formula; system; theory; remark; result
the product complex of the gas-phase abstraction RuCl2(CO)3 + CH3 → RuCl(CO)3 + CH3Cl; doublet; ωB97X-D3(BJ); -; "scissile Ru–Cl bond distance 2.66 Å; Mayer bond order (MBO) of the Ru–Cl bond cleaved during the reaction 0.35; separation of the carbon and chlorine atoms between which the reaction forms a bond 1.78 Å; Mayer bond order of the C–Cl bond formed in the reaction 0.91"
pre-reaction complex of the gas-phase protolysis RuCl4 + HN(CH3)2 → Ru(N(CH3)2)Cl3 + HCl; total electron spin 0; ωB97X-D3(BJ); spin-contaminated; "scissile Ru–Cl bond distance 2.19 Å; Mayer bond order (MBO) of the Ru–Cl bond cleaved during the reaction 1.05; scissile H–N bond distance 1.02 Å; Mayer bond order (MBO) of the H–N bond cleaved during the reaction 0.94; separation of the ruthenium and nitrogen atoms between which the reaction forms a bond 2.19 Å; Mayer bond order of the Ru–N bond formed in the reaction 0.45"